DFT results

compound  space group  system  method  remark  result
scandium vanadium oxide (Sc3VO7)  C2221  tin replacing vanadium (Sn(V)), 1 in 4  DFT-LDA  -  calculated widest DOS gap near the Fermi level E_F 1.649 eV; calculated energy gap between occupied and unoccupied states 0.000 eV
Sb2Se3 (diantimony triselenide)  -  sulfur replacing selenium (S(Se)) (site 1 of 2) in a sheet, 1 in 18  DFT (PBEsol)  -  substitution energy -0.11 eV
cubic antiperovskite Ca3GeO  -  tungsten replacing calcium (W(Ca)), 1 in 24  HSE06 hybrid DFT  doubtful  maximum atom-resolved spin moment 1.969 μ_B
As1 Ir1 La1 P1 Ru1  C2221  -  DFT (PBEsol)  -  atomic volume 18.1 Å3/atom
intermetallic HfNiAl(10-10) surface  P-62m  5.9 Å film  r2SCAN meta-GGA  -  density of states within about 0.2 eV of the Fermi energy 0.755 states/eV per atom
scandium indium gallium nitride (Sc2In2GaN5)  R-3m  -  HSE06 hybrid DFT  -  unit cell dimension a 3.197 Å; length of lattice vector c 38.51 Å
calcium indium oxide (Ca6InO8)  Fm-3m  neutral boron interstitial (B(i)), 30-atom cell, from the pure elements  DFT (PBEsol)  -  energy of formation -4.96 eV
intermetallic Nb3Mo2Ru  Cmmm  -  r²SCAN+SOC  doubtful: it includes the strain energy of another functional's geometry  enthalpy of formation -0.24 eV/atom
Ag2CdSiSSe3  Cm  (010) surface, 8.2 Å film  HISS  -  calculated lowest direct band-gap energy E_dir 2.531 eV
intermetallic CrCo2Zn2  I4/mmm  titanium replacing chromium (Ti(Cr)), 1 in 5  BEEF-vdW  -  density of states within about 0.4 eV of the Fermi energy 0.821 states/eV per atom
Ge3NO4F3  R3  -  rev-vdW-DF2  -  atomic volume 16.6 Å3/atom
Si2C (disilicon carbide)  I41/amd  (110) slab, 8.0 Å film  HSE03  -  calculated band gap E_g 0.00 eV
intermetallic Cu3Sn2Bi(10-10) surface  P63/mmc  10.9 Å film  r2SCAN meta-GGA  doubtful  density of states within about 0.2 eV of the Fermi energy 0.354 states/eV per atom
monoclinic wolframite-type cupric tungstate(010) surface  -  5.5 Å film  HSEsol  not the ground state; doubtful: it includes the strain energy of another functional's geometry  surface energy σ 0.38 J/m²
zirconium nitride (Zr4N5)  C2/m  (001) slab, 20.4 Å film  r²SCAN+rVV10  -  vacuum work function 3.47 eV
intermetallic CaMgLa2(110) surface  P4/mmm  5.7 Å film  DFT (PBEsol)  -  vacuum work function 3.08 eV
B2 Co1 Ga1 O6  R-3  -  r2SCAN meta-GGA  -  unit cell dimension a 4.512 Å; length of lattice vector c 13.95 Å
potassium iridium sulfide (KIrS2)  R3m  -  r²SCAN-L  -  reciprocal of the direction-averaged inverse hole effective mass 1.060 m₀
Ca2 F1 P1(010) surface  Pmmn  8.5 Å film  HSE12s  -  ionization potential 2.31 eV
intermetallic Mg3YZn3(0001) surface  P63/m  4.5 Å film  DFT (PBEsol)  -  vacuum work function 3.99 eV
Ga1 In6 Se3 Te4  Cm  neutral vacancy on the indium sublattice (V(In)) (site 5 of 6), 42-atom cell, from the pure elements  optB88-vdW  doubtful: it includes the strain energy of another functional's geometry  energy of formation 0.61 eV
intermetallic NbPdGa(110) surface  I4mm  12.3 Å film  HISS  -  vacuum work function 4.32 eV
Zr2Ti2VN5  I4mm  neutral V-on-Zr antisite (site 1 of 2), 50-atom cell  HSE06 hybrid DFT  -  net magnetic moment of the simulation cell (spin only) 10.89 μ_B; maximum atom-resolved spin moment 1.917 μ_B
titanium cobalt sulfide (Ti6CoS2)  P31m  neutral vacancy on the titanium sublattice (V(Ti)) (11-fold site), 27-atom cell, from the pure elements  SOGGA  doubtful: it includes the strain energy of another functional's geometry  energy of formation 2.34 eV
Mg4 Pt4 Rh4 Sc1 Ti3  P-42m  -  DFT (PBEsol)  -  enthalpy of formation -0.81 eV/atom
sodium calcium tantalum oxide (Na3Ca2TaO6)  Fddd  (001) slab, 4.9 Å film  HSEsol  -  calculated lowest direct band-gap energy E_dir 3.379 eV
intermetallic Ir2Co5  R-3m  -  r2SCAN meta-GGA  doubtful: it includes the strain energy of another functional's geometry  enthalpy of formation 0.06 eV/atom
ZrTiO4 (zirconium titanate)  P-421m  (100) slab, 7.1 Å film  rigid-ion Morse (force field)  -  surface energy σ 2.12 J/m²
potassium cadmium bismuth chloride (KCdBiCl6)  P312  (11-20) slab, 13.8 Å film  r2SCAN meta-GGA  -  surface energy σ 0.22 J/m²
As1 Be2 P1 Sr1  I4mm  -  DFT (PBEsol)  -  enthalpy of formation -0.67 eV/atom
lithium iron tungsten oxide (LiFeW2O8)  C2/c  titanium replacing iron (Ti(Fe)), 1 in 4  r²SCAN+rVV10  not the ground state; doubtful: it includes the strain energy of another functional's geometry  substitution energy -4.73 eV
intermetallic La2Ni3IrSn4  C222  gallium replacing tin (Ga(Sn)) (site 2 of 3), 1 in 12  r2SCAN meta-GGA  -  substitution energy 0.02 eV